{"compound": "alpha-quartz germanium oxide", "space_group": "P3_121, #152", "system": "aluminum-nitrogen pair (Al_Ge–N_O), charge +1, C1 symmetry, local vibrational mode: the 2nd highest of 5 found about its light atoms, in a phonon gap", "method": "HSE06 at r²SCAN's lattice", "remark": "its lab check passed, but had no case like this", "ω_harm [cm^-1]": 713}
{"compound": "OH-terminated α-cristobalite SiO2(101) with 4.9 OH nm⁻² as single silanols", "system": "reaction Si-O-H* + AlMe3 → Si-O-AlMe2* + CH4 (next cycle's ligand exchange; following O-H* + SiCl4 → O-SiCl3* + HCl and then O-SiCl3* + H2O → O-SiCl2(OH)* + HCl and then O-SiCl2(OH)* + H2O → O-SiCl(OH)2* + HCl and then O-SiCl(OH)2* + H2O → O-Si(OH)3* + HCl; the grafted Si is bonded to one O of the surface), calculated in a cell of 1.63 square nanometers", "method": "r²SCAN+rVV10", "zero-point vibrational energy (ZPVE) correction to the barrier from the adsorbed state [eV]": -0.09, "zero-point energy of the transition state relative to that of the isolated reactants [eV]": -0.03, "zero-point energy correction to the adsorption energy before reaction [eV]": 0.07, "ZPE contribution to ΔE_rxn (separated products relative to separated reactants) [eV]": 0.06}
{"compound": "reaction O2* → 2 O* on Ru(10-15) precovered with 0.6 cymene per nm²", "system": "1.69 nm² cell, cymene: p-cymene", "method": "harmonic transition-state theory on optB88-vdW//rev-vdW-DF2", "remark": "the same calculation in rev-vdW-DF2 missed its lab check on clean surfaces' barriers; an adsorbed state may be short-lived; it may split as it lands; the search may have missed a lower arrangement of the layer", "base-10 logarithm of the forward reaction rate constant in s⁻¹ at 200 °C": 12.3, "base-10 logarithm of the forward reaction rate constant in s⁻¹ at 300 °C": 12.4, "base-10 logarithm of the forward reaction rate constant in s⁻¹ at 400 °C": 12.5}
{"compound": "formation of [MnI(H2O)5]⁺ from [Mn(H2O)6]²⁺ and I⁻ in water with loss of H2O", "method": "r²SCAN-D4/SMD//B3LYP-D4 with 12 explicit outer waters", "remark": "the same calculation in ωB97M-V/SMD missed its lab check; the method's mean absolute error on like measurements is 2.9 log units", "base-10 logarithm of the binding constant K at 25 °C": -1.3}
{"compound": "amorphous InGaZnO4 of low density (4.75 g/cm³)", "system": "O atom (neighbours Ga at 1.83 Å (which has 3 O), In at 2.03 Å (5 O), Zn at 2.10 Å (4 O); 3.14 Å from the defect) at an O vacancy (charge 0; the missing O was bonded to 1 In, 1 Ga and 1 Zn; nearest metals In at 1.6 Å, Ga at 1.7 Å, Zn at 1.8 Å, In at 3.7 Å and Zn at 4.0 Å), 1 eV broadening, energy scale calibrated to ZnO's measured peak", "method": "r²SCAN with a full core hole", "remark": "not checked against measurements; a learned potential made the glass", "O K-edge absorption cross section at the 1st of 3 peaks [Mb]": 0.50, "X-ray absorption cross-section σ at the 2nd of 3 O K-edge peaks [Mb]": 1.03, "O K-edge absorption cross section at the 3rd of 3 peaks [Mb]": 0.65}
{"compound": "SiGe (space group F-43m) doped with 7.3×10²⁰ cm⁻³ Mn occupying 3.12% of the Ge sublattice", "system": "ordered alloy, periodically repeated neutral dopants, lattice constants fixed at the undoped r2SCAN values, no SOC", "method": "LAK on r²SCAN geometries", "remark": "not checked against measurements; its carriers are neither clearly free nor bound; the valence band edge is ill-defined", "first moment of the minority-spin Mn d-derived conduction-band level, measured from the VBM [eV]": 1.67, "minority-spin Mn d conduction-band level bottom above the VBM [eV]": 1.06, "highest energy of the minority-spin Mn d-like states in the conduction band above the top of the valence band [eV]": 2.55, "occupancy f of the Mn-d level in the CB (minority spin) [%]": 0.0, "minority-spin Mn d conduction-band level weight on Mn [%]": 50}
{"compound": "gaseous NbMe2", "system": "name: dimethylniobium", "method": "G0W0@ωB97X-D3(BJ)//ωB97X-D3(BJ)", "remark": "not checked against measurements", "BE of occupied level 1 (levels counted from the highest, degeneracies grouped) [eV]": 7.0, "BE of occupied level 2 (levels counted from the highest, degeneracies grouped) [eV]": 7.2, "BE of occupied level 3 (levels counted from the highest, degeneracies grouped) [eV]": 7.3, "BE of occupied level 4 (levels counted from the highest, degeneracies grouped) [eV]": 9.3, "BE of occupied level 5 (levels counted from the highest, degeneracies grouped) [eV]": 9.5, "BE of occupied level 6 (levels counted from the highest, degeneracies grouped) [eV]": 10.0}
{"compound": "intermediate in the aqueous oxidation of the Si-Si bond of SiHF2-SiH3 (a cluster model of silicon) by peracetic acid with HF", "system": "3 further explicit waters, etchant at 1 mol/L, its parts already together, multistep oxidation; at this point: adduct", "method": "B3LYP-D4/C-PCM", "r(Si–Si_leaving) [Å]": 2.351, "Si-O bond length (entering group) [Å]": 1.919, "bond angle between the newly attached and departing groups [degrees]": 93}
{"compound": "4H-carborundum", "system": "titanium-oxygen pair (Ti_Si–O_i), 4H polytype, charge -1, spin 1/2, on the quasi-cubic site of Si, about Cs symmetry, nucleus: Ti with 1 O at 1.95 Å and 4 C at 2.03 to 2.08 Å, part of the defect and with the most spin", "method": "PBEsol on HSE06 geometries", "remark": "not checked against measurements; this charge is never the stable one; sensitive to the k-mesh", "e²qQ/h of ⁴⁷Ti [MHz]": 32.1}
{"compound": "adsorbed CH3C(CH3)N → adsorbed CH3C(CH2)N + adsorbed H on θ-CuAl2(101) with Al/Cu termination", "method": "optB88-vdW//rev-vdW-DF2", "remark": "the same calculation in rev-vdW-DF2 missed its lab check", "intrinsic activation energy of the surface step, from the adsorbed reactant [eV]": 0.93}
{"compound": "periclase (magnesia)", "system": "mercury replacing magnesium (Hg_Mg), charge -1, spin 1/2, about Oh symmetry, nucleus: Mg with 6 O at 2.10 to 2.11 Å, 5.15 Å from the atom with the most spin, mean of 24 alike", "method": "HSE06 hybrid DFT", "²⁵Mg quadrupolar coupling constant CQ [MHz]": 0.46, "N↑ − N↓ in the atom's Voronoi cell [electrons]": 0.001}
{"compound": "hydrogenated amorphous silicon carbide (SiC:H) with 42% H (modelled as Si40C44H60)", "system": "reaction Si-CH3 + HBr → Si-Br + CH4 of one molecule with one Si-CH3 bond, at one 1.89 Å bond picked as typical, with the attacked Si bonded to 3 C and 1 Si, and the leaving C to 3 H and 1 Si at angles of 107°, 107° and 119° to the bond", "method": "PBE0-D3(BJ) on r²SCAN+rVV10 geometries", "remark": "the same calculation in r2SCAN+rVV10 missed its lab check on reaction energies; the glass is a bond-switching model", "reaction energy E_rxn (w.r.t. the isolated molecule and bare glass, by-product outgassed, negative if downhill) [eV]": -1.28}
{"compound": "wurtzite AlN", "space_group": "P63mc", "system": "Ge on Al's site next to Zr on Al's site, in its lowest form at each charge", "method": "HSE06 hybrid DFT", "remark": "not checked against measurements", "relaxation volume for q = -1, EF at the VBM [Å3]": 16.1, "ΔV_rel (q = -1, EF = EC) [Å3]": 9.1, "formation energy shift per percent of tensile biaxial (001) strain, q = -1, at EF = EV [meV/%]": -403, "strain sensitivity of the defect formation energy under [100] uniaxial tensile stress, signed minimum over orientations (q = -1, Fermi level at VBM) [meV/%]": -145, "upper limit over orientations of the formation energy vs. tensile strain slope, uniaxial stress along [100], charge -1, Fermi energy at the valence band edge [meV/%]": -142}
{"compound": "a-In–Ga–Zn–O with cation ratio In:Ga:Zn = 3:2:1", "system": "Ga atom (bonded to 4 O; 2.79 Å from the defect) at interstitial H (charge +1; as a hydroxyl; nearest metals In at 2.6 Å, In at 2.7 Å, In at 2.7 Å, Ga at 2.8 Å and In at 3.0 Å)", "method": "r2SCAN meta-GGA", "remark": "not checked against measurements; a learned potential made the glass; without the cell's charged background, about 0.2 eV higher per unit of positive charge; with the core hole its sign may differ", "ΔEB(Ga 1s, initial state) with respect to the pristine-film Ga average [eV]": 0.14, "ΔEB(Ga 1s, initial state) with respect to the same site in the defect-free cell [eV]": -0.17}
{"compound": "adsorbed CO on the (100) surface of iridium", "system": "1.19 nm² of surface per periodic cell", "method": "rev-vdW-DF2", "work function Φ at 13.4 nm⁻² [eV]": 6.99, "adsorbate Bader charge, averaged over the adlayer, at 13.4 adsorbates/nm² [e]": -0.15}
{"compound": "a-In–Ga–Zn–O with cation ratio In:Ga:Zn = 1:4:1", "system": "O atom (neighbours Ga at 1.83 Å (which has 4 O), Ga at 1.89 Å (4 O), In at 2.20 Å (5 O)), defect-free quenched configuration #3, spectral broadening 1 eV, measured ZnO peak used as the energy calibration standard", "method": "r²SCAN with a full core hole", "remark": "not checked against measurements; a learned potential made the glass", "O K-edge absorption cross section at the 1st of 4 peaks [Mb]": 1.32, "X-ray absorption cross-section σ at the 2nd of 4 O K-edge peaks [Mb]": 1.05, "O K-edge absorption cross section at the 3rd of 4 peaks [Mb]": 0.75, "O K-edge absorption cross section at the 4th of 4 peaks [Mb]": 0.41}